Computed values

Within DFT-HSE06, C<sub>10</sub>H<sub>7</sub>CuN<sub>7</sub>O (P-1) is found to have a theoretical minimum direct band gap of 3.80 eV.

Within DFT-HSE06, C<sub>14</sub>H<sub>14</sub>Cl<sub>2</sub>N<sub>2</sub>O<sub>4</sub> (P-1) is found to have a theoretical minimum direct band gap of 4.92 eV and a theoretical E<sub>g</sub>^SOC of 4.92 eV.